crystal & symmetry & case & method & remark & energy of CO2's fragments side by side in r2SCAN [eV] \\
\hline
Li4Rh4Pd8Ge3Si3 & C2/m, No. 12 & (1 0 0) surface & r²SCAN & on (100), C next to Pd, O to Pd and Si & 0.00 \\
MgCrPt2 & P4/mmm, No. 123 & (1 1 1) surface & r²SCAN & on (111), C next to Pt, O to Cr, Mg and Pt & -1.06 \\
MgNi8In3N2 & P2/m, No. 10 & (0 0 1) surface & r²SCAN & on (001), C next to Ni, O to In, Mg and Ni & -1.14 \\
Pd16B3 & C2/c & (001) surface & r²SCAN & on the Pd8B side of (001), C next to Pd, O to B and Pd & -1.00 \\
Li6Rh4Pt8Ge3Si3 & P-3m1, No. 164 & (0001) surface & r²SCAN & on the Li side of (0001), C next to Rh, O to Li and Rh & -2.19 \\